First-principles data

According to LAK + Landauer transport, Cu at the Σ3 (112)[1-10] symmetric tilt grain boundary (coherent twin) in bcc W (sitting substitutionally on W positions, solute excess counted as 2.71 solute atoms per nm²) (remark: the same calculation in r2SCAN missed its lab check on pure metals' clean boundaries; may not be converged) has a RA_doped − RA_clean of 0.44 fΩ m², an areal resistance of 1.54 fΩ m², an average electron reflection coefficient of 53.0 % and a Landauer conductance per unit cross-sectional area of 0.3439 ×10¹⁵ S/m².